Simulation summary

anatase-phase TiO<sub>2</sub> in which 2 In and 1 W replace Ti atoms in a cell of 16 formula units, stress-free C2 structure, lowest-energy arrangement identified by r2SCAN+rVV10 (remark: not checked against measurements) → effective coordination number of In 5.9, largest displacement of In from its ideal site 0.02 Å, mean bond length of W 1.896 Å, shortest bond of W 1.860 Å, effective coordination number of W 5.7, largest displacement of W from its ideal site 0.00 Å